| Compound | Symmetry | System | Functional | Remark | Result |
|---|---|---|---|---|---|
| Ti2Ta2Ru5Al | Amm2 | +2% uniaxial strain along [001] | DFT (PBEsol) | doubtful | density of states N(E) averaged over approximately E<sub>F</sub> ± 0.2 eV 0.358 states/eV per atom |
| monoclinic Sr<sub>2</sub>RuNbO<sub>6</sub> | C2/m | +0.8% biaxial strain in the (001) plane | DFT (PBEsol) | - | density of states N(E) averaged over approximately E<sub>F</sub> ± 0.2 eV 0.335 states/eV per atom; near-E<sub>F</sub> spin polarization -72.40 %; highest spin moment of any atom 0.748 Bohr magnetons; strain energy per atom 1.108 meV atom⁻¹; half-trace of the in-plane stress tensor (compression negative) 2.003 GPa |
| rhombohedral TiScO<sub>3</sub> | R3c | - | MS2 | - | density of states N(E) averaged over approximately E<sub>F</sub> ± 0.2 eV 0.171 states/eV per atom; near-E<sub>F</sub> spin polarization 93.87 %; highest spin moment of any atom 0.770 Bohr magnetons |
| Sc2AlAs3 | P-6m2 | - | DFT (PBE) | - | density of states N(E) averaged over approximately E<sub>F</sub> ± 0.2 eV 0.195 states/eV per atom |
| TiCrCSi | R3m | -1.5% uniaxial strain along [0001] | DFT (r2SCAN) | - | density of states N(E) averaged over approximately E<sub>F</sub> ± 0.2 eV 0.857 states/eV per atom; mean Fermi velocity ⟨v<sub>F</sub>⟩ 2.405 10⁵ m/s; strain energy per atom 1.708 meV atom⁻¹; uniaxial stress σ (positive in tension) -3.231 GPa |
| hexagonal HfReS<sub>2</sub>Se<sub>2</sub> | P-6m2 | +1.2% biaxial strain in the (0001) plane | PBE+D3(BJ) | - | density of states N(E) averaged over approximately E<sub>F</sub> ± 0.2 eV 0.413 states/eV per atom |
| CrNbC2 | P-6m2 | - | SCAN | - | density of states N(E) averaged over approximately E<sub>F</sub> ± 0.2 eV 0.584 states/eV per atom; mean Fermi velocity ⟨v<sub>F</sub>⟩ 3.058 10⁵ m/s |
| orthorhombic SnGe | Pmma | - | DFT (PBE) | doubtful | density of states N(E) averaged over approximately E<sub>F</sub> ± 0.2 eV 0.107 states/eV per atom |
| rutile vanadium dioxide | P4<sub>2</sub>/mnm | +3% uniaxial strain along [100] | LAK | - | density of states N(E) averaged over approximately E<sub>F</sub> ± 0.2 eV 0.424 states/eV per atom; near-E<sub>F</sub> spin polarization 100 %; highest spin moment of any atom 1.120 Bohr magnetons |
| hexagonal MoVSe<sub>4</sub> | P-6m2 | on the lattice of MoVS4 | rev-vdW-DF2 | - | density of states N(E) averaged over approximately E<sub>F</sub> ± 0.2 eV 0.458 states/eV per atom; near-E<sub>F</sub> spin polarization -9.94 %; highest spin moment of any atom 0.413 Bohr magnetons |
| rock-salt lutetium monoselenide | - | - | DFT (PBE) | - | density of states N(E) averaged over approximately E<sub>F</sub> ± 0.2 eV 0.496 states/eV per atom; mean Fermi velocity ⟨v<sub>F</sub>⟩ 8.344 10⁵ m/s; Hill-averaged shear modulus G<sub>H</sub> 21.95 GPa; E<sub>Hill</sub> 60.53 GPa; elastic stiffness c11 203.0 GPa; elastic stiffness c12 23.08 GPa |
| NbCd3 | Pm-3m | - | DFT (PBEsol) | - | density of states N(E) averaged over approximately E<sub>F</sub> ± 0.2 eV 0.406 states/eV per atom; mean Fermi velocity ⟨v<sub>F</sub>⟩ 4.895 10⁵ m/s; Hill-averaged shear modulus G<sub>H</sub> 56.42 GPa; E<sub>Hill</sub> 145.4 GPa; elastic stiffness c11 165.7 GPa; elastic stiffness c12 89.46 GPa |
| orthorhombic TiSiC<sub>2</sub> | Pmm2 | - | DFT (PBEsol) | - | density of states N(E) averaged over approximately E<sub>F</sub> ± 0.2 eV 0.397 states/eV per atom; mean Fermi velocity ⟨v<sub>F</sub>⟩ 4.712 10⁵ m/s |
| CaRuO2Se | P4/mmm | at 15 GPa | DFT (PBE) | - | density of states N(E) averaged over approximately E<sub>F</sub> ± 0.2 eV 0.511 states/eV per atom |
| rhombohedral MgCoO<sub>2</sub> | R-3m | - | DFT (PBEsol) | - | density of states N(E) averaged over approximately E<sub>F</sub> ± 0.2 eV 0.676 states/eV per atom; mean Fermi velocity ⟨v<sub>F</sub>⟩ 1.278 10⁵ m/s; near-E<sub>F</sub> spin polarization -100 %; highest spin moment of any atom 2.557 Bohr magnetons |
| hexagonal W<sub>4</sub>MoN<sub>5</sub> | P-6m2 | -1% uniaxial strain along [0001] | SCAN | - | density of states N(E) averaged over approximately E<sub>F</sub> ± 0.2 eV 0.522 states/eV per atom |
| monoclinic CoAu<sub>2</sub>Cu | C2/m | - | DFT (PBE) | - | density of states N(E) averaged over approximately E<sub>F</sub> ± 0.2 eV 0.934 states/eV per atom; near-E<sub>F</sub> spin polarization -70.38 %; highest spin moment of any atom 1.714 Bohr magnetons |
| SrZrPt4 | F-43m | +0.75% biaxial strain in the (110) plane | DFT (PBE) | - | density of states N(E) averaged over approximately E<sub>F</sub> ± 0.2 eV 0.470 states/eV per atom |
| YNbSe2Te2 | P-6m2 | - | DFT (r2SCAN) | - | density of states N(E) averaged over approximately E<sub>F</sub> ± 0.2 eV 0.770 states/eV per atom |
| rhombohedral LaBiTi<sub>2</sub>O<sub>6</sub> | R32 | - | SCAN | - | density of states N(E) averaged over approximately E<sub>F</sub> ± 0.2 eV 0.431 states/eV per atom |
| ZrTaC2 | P4/mmm | - | DFT (PBE) | - | density of states N(E) averaged over approximately E<sub>F</sub> ± 0.2 eV 0.286 states/eV per atom; mean Fermi velocity ⟨v<sub>F</sub>⟩ 7.427 10⁵ m/s |
| RuNi | P4/mmm | +3% shear strain between [001] and [100] | WC | - | density of states N(E) averaged over approximately E<sub>F</sub> ± 0.2 eV 1.378 states/eV per atom; mean Fermi velocity ⟨v<sub>F</sub>⟩ 3.690 10⁵ m/s; strain energy per atom 6.441 meV atom⁻¹; τ 5.731 GPa |
| orthorhombic K<sub>2</sub>TiTeO<sub>6</sub> | Amm2 | - | DFT (PBEsol) | - | density of states N(E) averaged over approximately E<sub>F</sub> ± 0.2 eV 0.099 states/eV per atom |
| VTe2 | - | sheet | DFT (LDA) | doubtful | density of states N(E) averaged over approximately E<sub>F</sub> ± 0.2 eV 0.889 states/eV per atom; highest spin moment of any atom 0.002 Bohr magnetons |